Crystal	Case	Method	Remark	Result
SiO2/4H-SiC(11-20)	Si vacancy (charge +1; spin moment 1 μB; 3.8 Å into the 4H-SiC from the interface; nearest its centre are C at 0.5 Å, C at 1.7 Å and C at 1.7 Å) in a stack	PBEsol on HSE06 geometries	atoms' shifts narrowly missed their lab check; one small model of the interface; atoms move off their sites	initial-state Si 2p binding-energy shift caused by the defect (mean over 2 atoms 3.1 Å from the defect's centre, the higher in value of 2 sorts there) 0.95 eV; initial-state C 1s binding-energy shift caused by the defect (one atom 3.1 Å from the defect's centre) 0.54 eV; initial-state Si 2p binding-energy shift caused by the defect (one atom 3.2 Å from the defect's centre, the lower in value of 2 sorts there) 0.26 eV; initial-state Si 2p binding-energy shift caused by the defect (one atom 3.2 Å from the defect's centre, the higher in value of 2 sorts there) 0.80 eV
HfO2/SiO2 on Si0.75Ge0.25(001) pseudomorphically strained to Si	O vacancy with added 2 F (charge 0; 0.2 Å into the Si0.75Ge0.25 from the Si0.75Ge0.25/SiO2 interface at the channel's upper face; nearest its centre are Si at 1.0 Å, F at 1.4 Å and O at 1.7 Å) in a stack	PBEsol on HSE06 geometries	atoms' shifts narrowly missed their lab check; one small model of the interface; the alloy is an ordered stand-in	initial-state Si 2p binding-energy shift caused by the defect (one atom 5.3 Å from the defect's centre) 0.01 eV
SiO2 film on the Si(111) substrate	Si dangling bond (backed by three Si, a centre of the Pb family) (charge +1; 1.5 Å into the Si from the interface; nearest its centre are Si at 0.0 Å, Si at 2.3 Å and Si at 2.3 Å) in a stack	PBEsol on HSE06 geometries	atoms' shifts narrowly missed their lab check; one small model of the interface	initial-state Si 2p binding-energy shift caused by the defect (one atom 0.0 Å from the defect's centre) 1.45 eV; initial-state Si 2p binding-energy shift caused by the defect (one atom 2.3 Å from the defect's centre, the lower in value of 2 sorts there) 0.55 eV; initial-state Si 2p binding-energy shift caused by the defect (mean over 2 atoms 2.3 Å from the defect's centre, the higher in value of 2 sorts there) 0.62 eV; initial-state Si 2p binding-energy shift caused by the defect (mean over 2 atoms 3.4 Å from the defect's centre) 0.49 eV; initial-state Si 2p binding-energy shift caused by the defect (one atom 3.6 Å from the defect's centre) 0.45 eV; initial-state Si 2p binding-energy shift caused by the defect (mean over 2 atoms 3.8 Å from the defect's centre) 0.38 eV
Al0.25Ga0.75N with Si3N4 films on its polar faces	N vacancy (charge -1; 1.2 Å into the amorphous Si3N4 from the interface at the metal face (0001) of Al0.25Ga0.75N; nearest its centre are Si at 1.1 Å, Ga at 1.8 Å and Si at 1.9 Å) in a stack	PBEsol on HSE06 geometries	atoms' shifts narrowly missed their lab check; one small model of the interface	initial-state Si 2p binding-energy shift caused by the defect (one atom 3.4 Å from the defect's centre) -0.23 eV; initial-state N 1s binding-energy shift caused by the defect (one atom 3.4 Å from the defect's centre) -0.03 eV; initial-state N 1s binding-energy shift caused by the defect (one atom 3.6 Å from the defect's centre) -0.30 eV; initial-state Ga 2p binding-energy shift caused by the defect (one atom 3.6 Å from the defect's centre) -0.34 eV
SiO2 on Si0.75Ge0.25(110) strained to Si	Si dangling bond (backed by three O) with added OH (charge 0; 4.5 Å into the amorphous SiO2 from the interface; nearest its centre are O at 0.5 Å, H at 1.0 Å and Si at 1.3 Å) in a stack	PBEsol on HSE06 geometries	atoms' shifts narrowly missed their lab check; one small model of the interface	initial-state Si 2p binding-energy shift caused by the defect (one atom 1.3 Å from the defect's centre) 0.13 eV; initial-state O 1s binding-energy shift caused by the defect (one atom 2.2 Å from the defect's centre) -0.05 eV; initial-state O 1s binding-energy shift caused by the defect (one atom 2.4 Å from the defect's centre) -0.11 eV; initial-state O 1s binding-energy shift caused by the defect (one atom 2.5 Å from the defect's centre) -0.12 eV; initial-state O 1s binding-energy shift caused by the defect (one atom 2.7 Å from the defect's centre) 0.43 eV; initial-state O 1s binding-energy shift caused by the defect (one atom 3.2 Å from the defect's centre) -0.16 eV
GaN with SiO2 films on its polar faces	O vacancy (charge +2; 4.1 Å into the amorphous SiO2 from the interface at the N face (000-1) of GaN; nearest its centre are Si at 2.0 Å, Si at 2.1 Å and O at 2.3 Å) in a stack	PBEsol on HSE06 geometries	atoms' shifts narrowly missed their lab check; one small model of the interface	initial-state Si 2p binding-energy shift caused by the defect (one atom 3.5 Å from the defect's centre, the higher in value of 2 sorts there) 1.77 eV; initial-state O 1s binding-energy shift caused by the defect (one atom 3.5 Å from the defect's centre) 0.62 eV; initial-state Si 2p binding-energy shift caused by the defect (one atom 3.6 Å from the defect's centre) 1.79 eV; initial-state O 1s binding-energy shift caused by the defect (one atom 3.6 Å from the defect's centre) 0.85 eV
HfO2 film on the Si(001) substrate	Si dangling bond (backed by three Si) with added OH (charge 0; 0.5 Å into the amorphous HfO2 from the interface; nearest its centre are O at 0.5 Å, H at 1.0 Å and Si at 1.3 Å) in a stack	PBEsol on HSE06 geometries	atoms' shifts narrowly missed their lab check; one small model of the interface	initial-state Si 2p binding-energy shift caused by the defect (one atom 4.5 Å from the defect's centre) 0.00 eV; initial-state O 1s binding-energy shift caused by the defect (one atom 4.5 Å from the defect's centre) -0.03 eV; initial-state Si 2p binding-energy shift caused by the defect (mean over 3 atoms 4.6 Å from the defect's centre) -0.02 eV
SiO2/Si0.25Ge0.75(001) stack (unstrained substrate)	Ge dangling bond (backed by two Si and one Ge) (charge -1; 0.7 Å into the Si0.25Ge0.75 from the interface; nearest its centre are Ge at 0.0 Å, Si at 2.4 Å and Si at 2.5 Å) in a stack	PBEsol on HSE06 geometries	atoms' shifts narrowly missed their lab check; one small model of the interface; the alloy is an ordered stand-in	initial-state Si 2p binding-energy shift caused by the defect (one atom 4.1 Å from the defect's centre) -0.27 eV; initial-state O 1s binding-energy shift caused by the defect (one atom 4.1 Å from the defect's centre) -0.28 eV; initial-state Ge 2p binding-energy shift caused by the defect (one atom 4.3 Å from the defect's centre) -0.24 eV; initial-state Si 2p binding-energy shift caused by the defect (one atom 4.3 Å from the defect's centre) -0.23 eV
Al0.25Ga0.75N with SiO2 films on its polar faces	N dangling bond (backed by three Ga) with added H (charge +1; spin moment 1 μB; 0.4 Å into the Al0.25Ga0.75N from the interface at the N face (000-1) of Al0.25Ga0.75N; nearest its centre are H at 0.5 Å, N at 0.5 Å and Ga at 2.1 Å) in a stack	PBEsol on HSE06 geometries	atoms' shifts narrowly missed their lab check; one small model of the interface; its carriers may lie in a trap of the stack's own	initial-state Si 2p binding-energy shift caused by the defect (one atom 3.1 Å from the defect's centre) 0.66 eV; initial-state N 1s binding-energy shift caused by the defect (one atom 3.1 Å from the defect's centre, the lower in value of 2 sorts there) 0.51 eV; initial-state N 1s binding-energy shift caused by the defect (one atom 3.1 Å from the defect's centre, the higher in value of 2 sorts there) 0.64 eV; initial-state N 1s binding-energy shift caused by the defect (one atom 3.2 Å from the defect's centre) 0.46 eV; initial-state Si 2p binding-energy shift caused by the defect (one atom 3.3 Å from the defect's centre) 0.93 eV; initial-state Ga 2p binding-energy shift caused by the defect (one atom 3.4 Å from the defect's centre) 1.07 eV